{"compound": "Li2Rh3Si5", "space_group": "Ibam", "system": "(211) surface", "method": "r2SCAN meta-GGA", "surface energy [J/m²]": 1.26}
{"compound": "AgAl₂Cs₅Ni₂O₁₀", "space_group": "No. 42", "method": "r²SCAN+U", "calculated band gap [eV]": 1.80}
{"compound": "Al₃C₇Hf₄Ti", "space_group": "No. 156", "method": "r2SCAN meta-GGA", "volume [Å³ per atom]": 11.8}
{"compound": "O₁₁Ta₆Ti₂", "space_group": "No. 164", "method": "r²SCAN+U", "density [g/cm³]": 9.72, "energy above competing phases [meV/atom]": 86, "states at Fermi level [per eV per atom]": 0.14}
{"compound": "GeH₂Rb₂", "space_group": "No. 2", "method": "r2SCAN meta-GGA", "lowest plasma frequency of any direction [eV]": 0.96, "highest plasma frequency of any direction [eV]": 2.69, "plasma frequency along a [eV]": 2.69, "plasma frequency along b [eV]": 1.54, "plasma frequency along c [eV]": 1.12, "root-mean-square Fermi velocity [10⁵ m/s]": 4.45}
{"compound": "N₄ReTi₆", "space_group": "No. 139", "method": "DFT (PBEsol)", "shear modulus [GPa]": 138, "Young's modulus [GPa]": 350}
{"compound": "Cr₅O₁₂", "space_group": "No. 60", "method": "r²SCAN+U", "density [g/cm³]": 3.71, "energy above competing phases [meV/atom]": 15}
{"compound": "MgO", "space_group": "Fm-3m", "system": "temperature: 300", "lab value": "thermal conductivity 42 W/(m K) (298 K)", "method": "Boltzmann equation in r²SCAN+rVV10", "mean lattice thermal conductivity at 300 K by the Boltzmann equation in r2SCAN [W/(m K)]": 62.66, "lattice thermal conductivity in r2SCAN with dispersion forces at 300 K in the worst direction [W/(m K)]": 62.7, "ratio of the best direction's lattice thermal conductivity to the worst's at 300 K by the Boltzmann equation in r2SCAN": 1.00, "mean width of the phonons, as a share of their frequency, at 300 K by the Boltzmann equation in r2SCAN [%]": 0.66, "share of the lattice thermal conductivity that is tunnelling between modes at 300 K by the Boltzmann equation in r2SCAN [%]": 0.35}
{"compound": "Br₄SbSc₄Se", "space_group": "No. 13", "method": "r2SCAN meta-GGA", "bulk modulus [GPa]": 20}
{"compound": "AlCH", "space_group": "P4/nmm", "method": "r²SCAN+rVV10", "calculated band gap [eV]": 1.22}
{"compound": "half-Heusler CuMgSn", "method": "DFT (PBEsol)", "shear modulus [GPa]": 38, "Young's modulus [GPa]": 96}
{"compound": "GeO₅Te", "space_group": "No. 15", "method": "r2SCAN meta-GGA", "energy of formation [eV per atom]": -1.28}
{"compound": "F₉OSbW", "space_group": "No. 85", "method": "r²SCAN+rVV10", "net moment [μB per atom]": 0.00}
{"compound": "Cu₃KO₂", "space_group": "No. 164", "system": "(10-10) face", "method": "r²SCAN+rVV10", "surface energy [J/m²]": 0.51}
{"compound": "cubic pyrochlore calcium pyrotantalate", "method": "r2SCAN meta-GGA", "lattice thermal conductivity in its best direction at 300 K by the Boltzmann equation in r2SCAN [W/(m K)]": 3.25}
{"compound": "rocksalt zirconium carbide", "space_group": "No. 225", "lab value": "density 6.5 g/cm³", "method": "DFT (PBEsol)", "density [g/cm³]": 6.74, "energy above competing phases [meV/atom]": -57, "states at Fermi level [per eV per atom]": 0.15}